Calculated properties

compound  system  theory  remark  reaction energy with each species adsorbed separately [eV]
the reaction Mo(CH2CHCH2)(CO)* → Mo(CH2CHCH2)* + CO* on Mo(110)  -  rev-vdW-DF2  this method puts whole depositions too far uphill  0.57
reaction CH3C(CH2)CHC(CH3)CH2O* → dmpd* + O* on Ru(10-11)  dmpd: 2,4-dimethylpentadienyl  r2SCAN+rVV10//rev-vdW-DF2  not checked against measurements  -1.23